Calculated properties

Nb2Ni3Co [R-3m] was studied in GGA-PBEsol, where its density of states within about 0.2 eV of the Fermi level equals 1.552 states/eV per atom. Y2CoNi3Si4 [P-4m2] (+1.5% biaxial strain in the (100) plane) was studied in PET-OMat-S (machine-learned potential), where its volume equals 15.0 Å³ per atom. Pt2Fe5Pd [Imm2] was studied in HISS, where its magnetic moment equals 2.08 μB per atom. Y4IrTe3 [Cmmm] (ordered Cmmm structure) was studied in GGA-PBEsol, where its density of states within about 0.4 eV of the Fermi level equals 0.613 states/eV per atom. CoRuAs [F-43m] was studied in r²SCAN, where its formation energy equals 0.03 eV per atom. Ca3YPt4 [I4/mmm] was studied in r²SCAN, where its formation energy equals -1.05 eV per atom. Cu3AlGa2Te6 [Cm] (33% unlike-species pairs, Cm ordering) was studied in r²SCAN, where its density equals 5.620 g/cm³, its mean distance to the nearest neighbour equals 2.573 Å, its lattice constant a equals 7.370 Å, its lattice constant b equals 12.76 Å, its lattice constant c equals 14.11 Å and its β of the conventional cell equals 90.00 °. Within r²SCAN, MgZn4Se4Te [Imm2] (-3.6% (001) biaxial strain) is found to have a calculated smallest direct gap of 1.655 eV. Within rVV10, Ti2TaMoSe8 [Cm] is found to have a density of states within about 0.4 eV of the Fermi level of 0.598 states/eV per atom, a spin polarisation near the Fermi level of 9.08 % and a largest spin moment on one atom of 0.313 μB. Ca2AlTaO6 [Fm-3m] was studied in HSE, where its onset of strong absorption (10 per μm) equals 6.078 eV, its reflectance at 589 nm equals 10.48 %, its refractive index at 589 nm equals 1.958, its extinction coefficient at 589 nm equals 0.000, its refractive index at 193 nm equals 2.929 and its extinction coefficient at 193 nm equals 0.386. Within MACE-MPA-0 (machine-learned potential), ScCdGa [P-6m2] is found to have a bulk modulus of 71 GPa. Within GGA-PBEsol, MnWCo3 [Cc] (in the unit cell of TaWCo3) is found to have a calculated band gap of 0.00 eV. InOBr [Pmmn] was studied in r2SCAN+D3(BJ), where its bulk modulus equals 37 GPa. Within r²SCAN, Co3GeO4 [I-42m] is found to have a calculated band gap of 0.00 eV. FeIr4In3 [P4/mmm] was studied in HSE, where its bulk modulus equals 212 GPa. Fe2Co4Si3Ge [Pmm2] (+1% uniaxial strain along [001]) was studied in GGA-PBEsol, where its volume equals 11.8 Å³ per atom.